DFT results

sodium yttrium beryllium nitride (NaYBe4N4) (I4/mcm, #140) by DFT (r2SCAN) -> magnetization M 0.00 μB/atom
Sr5Y2Mn2O10 (R-3m) by r²SCAN+U -> theoretical density 5.06 g/cm³
cesium iron oxide (CsFeO2) (I-42d, #122), double counting: following, kelvin: 1200 by PBEsol+DMFT at 1200 K -> spectral weight on magnetic ions normalised to the total at the poorer edge of the DMFT energy gap, assigned 0 if there is no gap or a broad band sets it 42 %
metatelluric acid (P21/c, #14) by r²SCAN+rVV10 -> theoretical density 4.87 g/cm³, energy relative to competing phases -5 meV/atom, cohesive energy of the solid 3.71 eV per atom
Mn7O8(AsO4) (P-4m2, #115) by DFT (r2SCAN) (remark: the magnetic order is undecided) -> maximum atomic magnetic moment μ_max 3.99 μB, volume magnetization μ0M 1.54 T, magnitude of the spin polarisation P at the Fermi energy 100 %, energy gain of the FM state over the most stable alternative spin configuration 0.0 meV per magnetic atom
cesium sodium hafnium telluride (Cs2Na2HfTe4) (C222, #21) by DD-r²SCANH with spin-orbit coupling -> calculated energy gap 3.51 eV
sodium lithium arsenide (Na2LiAs) (P63/mmc, #194) by hybrid DFT (HSE06) -> calculated energy gap 1.14 eV
ordered TiTa0.5Nb0.5 (F-43m, #216) by DFT (PBE) -> theoretical density 8.66 g/cm³, cohesive energy of the solid 6.37 eV per atom, total DOS at the Fermi energy 1.88 per eV per atom
Ag2RuO2(AsO4) (P-1, #2) by DFT (PBEsol) -> magnetization M 0.00 μB/atom
sodium strontium technetium oxide (NaSr2TcO6) (P21/c, #14) by DFT (r2SCAN) -> volume 13.4 Å³/atom
Y-Ni compound Y2Ni3 (Cmce, #64) by DFT (r2SCAN) -> theoretical density 6.79 g/cm³, energy relative to competing phases 13 meV/atom, cohesive energy of the solid 4.80 eV per atom, total DOS at the Fermi energy 0.64 per eV per atom
Mo3Se3S (R-3, #148) by r²SCAN+rVV10 (remark: the magnetic order is undecided) -> maximum atomic magnetic moment μ_max 0.12 μB, volume magnetization μ0M 0.05 T, magnitude of the spin polarisation P at the Fermi energy 8 %, energy gain of the FM state over the most stable alternative spin configuration 0.0 meV per magnetic atom